First-principles data

gas-phase reaction InMe2Cl → InMeCl + Me by a collision-limit estimate on CCSD(T)//PBE0-D3(BJ) (remark: not checked against measurements) => log10 k∞ (s⁻¹), upper bound, 200 °C -10.5, log10 k∞ (s⁻¹), upper bound, 300 °C -5.5, log10 k∞ (s⁻¹), upper bound, 400 °C -1.9
gas-phase reaction TiCl3(NH2) → TiCl3 + NH2 by a collision-limit estimate on CCSD(T)//PBE0-D3(BJ) (remark: not checked against measurements) => log10 k∞ (s⁻¹), upper bound, 200 °C -19.6, log10 k∞ (s⁻¹), upper bound, 300 °C -13.2, log10 k∞ (s⁻¹), upper bound, 400 °C -8.7
gas-phase reaction Y(OAc)3 → Y(OAc)2 + OAc by a collision-limit estimate on ωB97M-V//PBE0-D3(BJ) (remark: not checked against measurements; the functionals disagree widely) => log10 k∞ (s⁻¹), upper bound, 200 °C -47.5, log10 k∞ (s⁻¹), upper bound, 300 °C -35.7, log10 k∞ (s⁻¹), upper bound, 400 °C -27.5
gas-phase reaction BiMe → Bi + Me by a collision-limit estimate on r²SCAN-D4//PBE0-D3(BJ) (remark: not checked against measurements) => log10 k∞ (s⁻¹), upper bound, 200 °C -1.4, log10 k∞ (s⁻¹), upper bound, 300 °C 1.6, log10 k∞ (s⁻¹), upper bound, 400 °C 3.7
the gas-phase reaction Al(OiPr)3 → Al(OiPr)2 + OiPr by a collision-limit estimate on r²SCAN-D4//PBE0-D3(BJ) (remark: not checked against measurements) => log10 k∞ (s⁻¹), upper bound, 200 °C -29.4, log10 k∞ (s⁻¹), upper bound, 300 °C -20.5, log10 k∞ (s⁻¹), upper bound, 400 °C -14.3
gas-phase reaction LaCl2(SMe) → LaCl2 + SMe by a collision-limit estimate on ωB97M-V//PBE0-D3(BJ) (remark: not checked against measurements) => log10 k∞ (s⁻¹), upper bound, 200 °C -23.2, log10 k∞ (s⁻¹), upper bound, 300 °C -16.0, log10 k∞ (s⁻¹), upper bound, 400 °C -10.9
gas-phase reaction P(OH) → P + OH by a collision-limit estimate on ωB97M-V//PBE0-D3(BJ) (remark: not checked against measurements) => log10 k∞ (s⁻¹), upper bound, 200 °C -25.7, log10 k∞ (s⁻¹), upper bound, 300 °C -18.5, log10 k∞ (s⁻¹), upper bound, 400 °C -13.5
gas-phase reaction TeH(tBu) → TeH + tBu by a collision-limit estimate on ωB97M(2)//PBE0-D3(BJ) (remark: not checked against measurements; spin-orbit coupling is treated only roughly) => log10 k∞ (s⁻¹), upper bound, 200 °C -4.6, log10 k∞ (s⁻¹), upper bound, 300 °C -0.6, log10 k∞ (s⁻¹), upper bound, 400 °C 2.1
gas-phase reaction In(OH)3 → In(OH)2 + OH by a collision-limit estimate on ωB97M(2)//PBE0-D3(BJ) (remark: not checked against measurements) => log10 k∞ (s⁻¹), upper bound, 200 °C -20.6, log10 k∞ (s⁻¹), upper bound, 300 °C -13.9, log10 k∞ (s⁻¹), upper bound, 400 °C -9.2
the gas-phase reaction Ru(thd)3 → Ru(thd)2 + thd, thd: 2,2,6,6-tetramethyl-3,5-heptanedionato by a collision-limit estimate on r²SCAN-D4//PBE0-D3(BJ) (remark: not checked against measurements) => log10 k∞ (s⁻¹), upper bound, 200 °C -15.5, log10 k∞ (s⁻¹), upper bound, 300 °C -8.8, log10 k∞ (s⁻¹), upper bound, 400 °C -4.2
gas-phase reaction ZrCl3(acac) → ZrCl2(acac) + Cl, acac: acetylacetonato by a collision-limit estimate on r²SCAN-D4//PBE0-D3(BJ) (remark: not checked against measurements) => log10 k∞ (s⁻¹), upper bound, 200 °C -27.6, log10 k∞ (s⁻¹), upper bound, 300 °C -19.9, log10 k∞ (s⁻¹), upper bound, 400 °C -14.5
gas-phase reaction Ta(OH)4 → Ta(OH)3 + OH by a collision-limit estimate on ωB97M(2)//PBE0-D3(BJ) (remark: not checked against measurements) => log10 k∞ (s⁻¹), upper bound, 200 °C -29.7, log10 k∞ (s⁻¹), upper bound, 300 °C -21.5, log10 k∞ (s⁻¹), upper bound, 400 °C -15.7
gas-phase reaction InMe(OMe)2 → InMe(OMe) + OMe by a collision-limit estimate on r²SCAN-D4//PBE0-D3(BJ) (remark: not checked against measurements) => log10 k∞ (s⁻¹), upper bound, 200 °C -11.3, log10 k∞ (s⁻¹), upper bound, 300 °C -6.1, log10 k∞ (s⁻¹), upper bound, 400 °C -2.4
the gas-phase reaction [Mg(NHtBu)2]2 → 2 Mg(NHtBu)2 by a collision-limit estimate on r²SCAN-D4//PBE0-D3(BJ) (remark: not checked against measurements) => log10 k∞ (s⁻¹), upper bound, 200 °C -7.1, log10 k∞ (s⁻¹), upper bound, 300 °C -2.1, log10 k∞ (s⁻¹), upper bound, 400 °C 1.4
gas-phase reaction [SiF2]2 → 2 SiF2 by a collision-limit estimate on CCSD(T)//PBE0-D3(BJ) (remark: not checked against measurements; at the collision or kT/h limit) => log10 k∞ (s⁻¹), upper bound, 200 °C 13.0, log10 k∞ (s⁻¹), upper bound, 300 °C 13.1
gas-phase reaction ZnMe(acac) → ZnMe + acac, acac: acetylacetonato by a collision-limit estimate on PBE0-D3(BJ) (remark: not checked against measurements) => log10 k∞ (s⁻¹), upper bound, 200 °C -24.6, log10 k∞ (s⁻¹), upper bound, 300 °C -16.9, log10 k∞ (s⁻¹), upper bound, 400 °C -11.6
gas-phase reaction AlMe2(acac) → AlMe(acac) + Me, acac: acetylacetonato by a collision-limit estimate on ωB97M(2)//PBE0-D3(BJ) (remark: not checked against measurements) => log10 k∞ (s⁻¹), upper bound, 200 °C -22.6, log10 k∞ (s⁻¹), upper bound, 300 °C -15.4, log10 k∞ (s⁻¹), upper bound, 400 °C -10.4
gas-phase reaction GaH → Ga + H by a collision-limit estimate on ωB97M(2)//PBE0-D3(BJ) (remark: not checked against measurements) => log10 k∞ (s⁻¹), upper bound, 200 °C -15.2, log10 k∞ (s⁻¹), upper bound, 300 °C -9.9, log10 k∞ (s⁻¹), upper bound, 400 °C -6.1
gas-phase reaction B(GeH3)Cl2 → BCl2 + GeH3 by a collision-limit estimate on PBE0-D3(BJ) (remark: not checked against measurements) => log10 k∞ (s⁻¹), upper bound, 200 °C -18.5, log10 k∞ (s⁻¹), upper bound, 300 °C -12.2, log10 k∞ (s⁻¹), upper bound, 400 °C -7.8
gas-phase reaction PEt3 → PEt2 + Et by a collision-limit estimate on PBE0-D3(BJ) (remark: not checked against measurements) => log10 k∞ (s⁻¹), upper bound, 200 °C -11.1, log10 k∞ (s⁻¹), upper bound, 300 °C -5.7, log10 k∞ (s⁻¹), upper bound, 400 °C -1.9
gas-phase reaction AlH2(NiPr2) → AlH2 + NiPr2 by a collision-limit estimate on r²SCAN-D4//PBE0-D3(BJ) (remark: not checked against measurements) => log10 k∞ (s⁻¹), upper bound, 200 °C -20.5, log10 k∞ (s⁻¹), upper bound, 300 °C -13.6, log10 k∞ (s⁻¹), upper bound, 400 °C -8.8
gas-phase reaction ReO3(OiPr) → ReO3 + OiPr by a collision-limit estimate on ωB97M(2)//PBE0-D3(BJ) (remark: not checked against measurements) => log10 k∞ (s⁻¹), upper bound, 200 °C -27.0, log10 k∞ (s⁻¹), upper bound, 300 °C -18.9, log10 k∞ (s⁻¹), upper bound, 400 °C -13.2
the gas-phase reaction GaHF2 → GaF2 + H by a collision-limit estimate on ωB97M-V//PBE0-D3(BJ) (remark: not checked against measurements) => log10 k∞ (s⁻¹), upper bound, 200 °C -20.3, log10 k∞ (s⁻¹), upper bound, 300 °C -13.8, log10 k∞ (s⁻¹), upper bound, 400 °C -9.3
gas-phase reaction TiMe2 → TiMe + Me by a collision-limit estimate on ωB97M-V//PBE0-D3(BJ) (remark: not checked against measurements) => log10 k∞ (s⁻¹), upper bound, 200 °C -12.4, log10 k∞ (s⁻¹), upper bound, 300 °C -7.3, log10 k∞ (s⁻¹), upper bound, 400 °C -3.8